Computed values

r²SCAN+rVV10 gives the reaction Te-O + NH3 → Te-NH2 + H-O of one molecule with one Te-O bond in amorphous TeO2 (at one 2.03 Å bond picked as typical, with the attacked Te bonded to 4 O, and the leaving O to 2 Te at an angle of 123° to the bond, at the transition state) (remark: a learned potential made the glass; the attacked bond doesn't fully break) a Bader charge on Te at the site of attack of 2.36 e, a Bader charge q(O) of the leaving atom of -1.18 e, a Bader charge of the molecule-derived N of -1.31 e and a Bader charge of the transferred hydrogen of 0.59 e.